First-principles data

DFT-r2SCAN gives BaCaAg (space group P2<sub>1</sub>/c) an electrons per atom (filled shells, Ba 5p) of 6.0, a band centre from the Fermi level (filled shells, Ba 5p) of -14.44 eV, an electrons per atom (filled shells, Ag 4d) of 9.9 and a band centre from the Fermi level (filled shells, Ag 4d) of -5.00 eV.
DFT-r2SCAN gives La<sub>5</sub>Pd<sub>2</sub>O<sub>12</sub> (space group C2/m) an electrons per atom (filled shells, La 5d) of 1.1, a band centre from the Fermi level (filled shells, La 5d) of -2.03 eV, an electrons per atom (filled shells, La 4f) of 0.2, a band centre from the Fermi level (filled shells, La 4f) of -1.18 eV, an electrons per atom (filled shells, Pd 4d) of 7.8 and a band centre from the Fermi level (filled shells, Pd 4d) of -4.02 eV.
DFT-r2SCAN predicts that Mo4GaGeC2 (space group P-6m2) has an electrons per atom (filled shells, Mo 4d) of 5.2, a band centre from the Fermi level (filled shells, Mo 4d) of -3.63 eV, an electrons per atom (filled shells, Ga 4s) of 1.1, a band centre from the Fermi level (filled shells, Ga 4s) of -6.80 eV, an electrons per atom (filled shells, Ga 4p) of 2.1 and a band centre from the Fermi level (filled shells, Ga 4p) of -3.54 eV.
DFT-r2SCAN gives GdTiSbO<sub>6</sub> (space group P312) an electrons per atom (filled shells, Gd 5d) of 1.0, a band centre from the valence band top (filled shells, Gd 5d) of -2.52 eV, an electrons per atom (filled shells, Gd 4f) of 7.1, a band centre from the valence band top (filled shells, Gd 4f) of -2.22 eV, an electrons per atom (filled shells, Ti 3d) of 1.9 and a band centre from the valence band top (filled shells, Ti 3d) of -2.76 eV.
DFT-r2SCAN gives K<sub>6</sub>U<sub>5</sub>V<sub>2</sub>O<sub>23</sub> (space group P2<sub>1</sub>/c) an electrons per atom (filled shells, K 3p) of 6.0, a band centre from the valence band top (filled shells, K 3p) of -11.65 eV, an electrons per atom (filled shells, U 6d) of 1.7, a band centre from the valence band top (filled shells, U 6d) of -3.45 eV, an electrons per atom (filled shells, U 5f) of 2.5 and a band centre from the valence band top (filled shells, U 5f) of -2.01 eV.
DFT-r2SCAN predicts that LaC<sub>2</sub>AtO<sub>6</sub> (space group C2/c) has an electrons per atom (filled shells, At 6p) of 4.5, a band centre from the valence band top (filled shells, At 6p) of -0.77 eV, an electrons per atom (filled shells, O 2p) of 4.6 and a band centre from the valence band top (filled shells, O 2p) of -3.87 eV.
DFT-r2SCAN gives K3ZnF6 (space group P21/c) an electrons per atom (filled shells, K 3p) of 6.0, a band centre from the Fermi level (filled shells, K 3p) of -10.21 eV, an electrons per atom (filled shells, Zn 3d) of 9.7, a band centre from the Fermi level (filled shells, Zn 3d) of -4.73 eV, an electrons per atom (filled shells, F 2p) of 5.7 and a band centre from the Fermi level (filled shells, F 2p) of -1.73 eV.
r2SCAN+rVV10 predicts that TiH<sub>2</sub>Te<sub>2</sub> (space group C2/m) has an electrons per atom (filled shells, Ti 3d) of 2.8, a band centre from the Fermi level (filled shells, Ti 3d) of -2.40 eV, an electrons per atom (filled shells, H 1s) of 1.0, a band centre from the Fermi level (filled shells, H 1s) of -6.10 eV, an electrons per atom (filled shells, Te 5s) of 1.8 and a band centre from the Fermi level (filled shells, Te 5s) of -11.15 eV.
DFT-r2SCAN gives CaNiCuGe2 (space group I-4m2) an electrons per atom (filled shells, Ni 3d) of 8.9, a band centre from the Fermi level (filled shells, Ni 3d) of -1.88 eV, an electrons per atom (filled shells, Cu 3d) of 9.7, a band centre from the Fermi level (filled shells, Cu 3d) of -3.59 eV, an electrons per atom (filled shells, Ge 4s) of 1.5 and a band centre from the Fermi level (filled shells, Ge 4s) of -9.00 eV.
r2SCAN+rVV10 gives K<sub>2</sub>LaBr<sub>5</sub> (space group Pnma) an electrons per atom (filled shells, K 3p) of 6.0, a band centre from the valence band top (filled shells, K 3p) of -11.72 eV, an electrons per atom (filled shells, La 5d) of 1.6, an electrons per atom (filled shells, La 4f) of 0.2, a band centre from the valence band top (filled shells, La 4f) of -0.87 eV and an electrons per atom (filled shells, Br 4p) of 5.5.
r2SCAN+rVV10 gives KAmSiS<sub>4</sub> (space group P2<sub>1</sub>) an electrons per atom (filled shells, K 3p) of 6.0, a band centre from the valence band top (filled shells, K 3p) of -13.34 eV, an electrons per atom (filled shells, Am 6d) of 1.9, an electrons per atom (filled shells, Am 5f) of 6.3, a band centre from the valence band top (filled shells, Am 5f) of -0.80 eV and an electrons per atom (filled shells, Si 3p) of 2.2.
DFT-r2SCAN predicts that BiCo<sub>2</sub>GaS<sub>6</sub> (space group P2<sub>1</sub>/m) has an electrons per atom (filled shells, Bi 6s) of 1.9, a band centre from the valence band top (filled shells, Bi 6s) of -10.65 eV, an electrons per atom (filled shells, Bi 6p) of 2.2, an electrons per atom (filled shells, Co 3d) of 7.6, a band centre from the valence band top (filled shells, Co 3d) of -1.91 eV and an electrons per atom (filled shells, Ga 4s) of 1.0.
r2SCAN+rVV10 gives C<sub>12</sub>H<sub>12</sub>BN<sub>8</sub>Tl (space group P-1) an electrons per atom (filled shells, Tl 6s) of 1.9, a band centre from the valence band top (filled shells, Tl 6s) of -2.60 eV, an electrons per atom (filled shells, Tl 6p) of 0.7, a band centre from the valence band top (filled shells, Tl 6p) of -1.79 eV, an electrons per atom (filled shells, B 2p) of 1.5 and a band centre from the valence band top (filled shells, B 2p) of -6.75 eV.
DFT-r2SCAN predicts that Ca<sub>4</sub>Ag<sub>3</sub> (space group R-3m) has an electrons per atom (filled shells, Ag 4d) of 9.9 and a band centre from the Fermi level (filled shells, Ag 4d) of -5.14 eV.
DFT-r2SCAN predicts that Pd<sub>6</sub>Au<sub>2</sub>Ga (space group P4<sub>2</sub>/mnm) has an electrons per atom (filled shells, Pd 4d) of 9.4, a band centre from the Fermi level (filled shells, Pd 4d) of -2.33 eV, an electrons per atom (filled shells, Au 5d) of 9.7, a band centre from the Fermi level (filled shells, Au 5d) of -4.13 eV, an electrons per atom (filled shells, Ga 4s) of 1.2 and a band centre from the Fermi level (filled shells, Ga 4s) of -6.99 eV.
DFT-r2SCAN gives Ca3IrAl3Si2 (space group P-62m) an electrons per atom (filled shells, Ir 5d) of 8.4, a band centre from the Fermi level (filled shells, Ir 5d) of -2.28 eV, an electrons per atom (filled shells, Al 3p) of 2.4, a band centre from the Fermi level (filled shells, Al 3p) of -3.12 eV, an electrons per atom (filled shells, Si 3p) of 3.6 and a band centre from the Fermi level (filled shells, Si 3p) of -1.95 eV.
DFT-r2SCAN gives Y<sub>4</sub>Au<sub>3</sub>Ge (space group Pmm2) an electrons per atom (filled shells, Ge 4p) of 3.3 and a band centre from the Fermi level (filled shells, Ge 4p) of -2.16 eV.
DFT-r2SCAN predicts that Ba<sub>2</sub>Zn<sub>4</sub>InAl<sub>3</sub> (space group P-4m2) has an electrons per atom (filled shells, Ba 5p) of 6.0, a band centre from the Fermi level (filled shells, Ba 5p) of -13.29 eV, an electrons per atom (filled shells, Zn 3d) of 10, a band centre from the Fermi level (filled shells, Zn 3d) of -7.29 eV, an electrons per atom (filled shells, In 5s) of 1.4 and a band centre from the Fermi level (filled shells, In 5s) of -5.41 eV.
DFT-r2SCAN gives delafossite LuAgO<sub>2</sub> an electrons per atom (filled shells, Ag 4d) of 9.7, a band centre from the valence band top (filled shells, Ag 4d) of -2.68 eV, an electrons per atom (filled shells, Lu 5d) of 1.2, a band centre from the valence band top (filled shells, Lu 5d) of -3.23 eV, an electrons per atom (filled shells, Lu 4f) of 14 and a band centre from the valence band top (filled shells, Lu 4f) of -2.20 eV.
DFT-r2SCAN gives Zr<sub>2</sub>B (space group C2/m) an electrons per atom (filled shells, Zr 4d) of 3.0, a band centre from the Fermi level (filled shells, Zr 4d) of -1.69 eV, an electrons per atom (filled shells, B 2p) of 2.6 and a band centre from the Fermi level (filled shells, B 2p) of -2.71 eV.
r2SCAN+U predicts that Ba2FeTiO6 (space group Fm-3m) has an electrons per atom (filled shells, O 2p) of 5.1 and a band centre from the valence band top (filled shells, O 2p) of -2.06 eV.
DFT-r2SCAN predicts that SrGa<sub>2</sub>Al<sub>4</sub> (space group Cmmm) has an electrons per atom (filled shells, Ga 4s) of 1.2, a band centre from the Fermi level (filled shells, Ga 4s) of -6.59 eV, an electrons per atom (filled shells, Ga 4p) of 2.5, a band centre from the Fermi level (filled shells, Ga 4p) of -3.20 eV, an electrons per atom (filled shells, Al 3p) of 2.1 and a band centre from the Fermi level (filled shells, Al 3p) of -4.24 eV.
DFT-r2SCAN gives Co<sub>5</sub>Ni<sub>2</sub>Rh (space group Pmmn) an electrons per atom (filled shells, Co 3d) of 7.7, a band centre from the Fermi level (filled shells, Co 3d) of -2.78 eV, an electrons per atom (filled shells, Ni 3d) of 8.8, a band centre from the Fermi level (filled shells, Ni 3d) of -2.33 eV, an electrons per atom (filled shells, Rh 4d) of 8.4 and a band centre from the Fermi level (filled shells, Rh 4d) of -3.35 eV.
r2SCAN+rVV10 gives Y<sub>6</sub>RuTe<sub>5</sub> (space group C2/m) an electrons per atom (filled shells, Te 5p) of 4.6 and a band centre from the Fermi level (filled shells, Te 5p) of -4.02 eV.